DFT results

crystal; case; functional; remark; result
amorphous InGaZnO4 of low density (4.75 g/cm³); O atom (bonded to 2 In and 2 Zn at 2.00 to 2.25 Å), defect-free, quenched sample 5; r²SCAN with semicore states; "such values missed their lab check; a learned potential made the glass"; nuclear quadrupole coupling constant C_Q of ¹⁷O -1.90 MHz
Ru(0001) surface with a 1/4 ML p(2×2) oxygen adlayer in hcp hollow sites; "C atom (bonded to 3 H and N; one of 8 alike) of intact adsorbed Hf(NMe2)4, coverage 0.99 per nm²"; r²SCAN on r²SCAN+rVV10 geometries; -; "Bader charge on C in the ground state 0.31 e; Bader charge of C with the core hole (hole charge included) -0.78 e; adsorbate's uptake of Bader electrons in response to core ionisation (overstates the charge transfer) 0.45; max–min spread in initial-state C 1s chemical shifts among like atoms 0.40 eV"